Computed values

- wurtzite gallium antimonide (P6₃mc), +3.6% (0001) biaxial strain: PET-MAD-S 1.6+D3(BJ) (machine-learned potential) energy relative to the unstrained cell 26.51 meV/atom, mean in-plane stress, positive in tension 3.906 GPa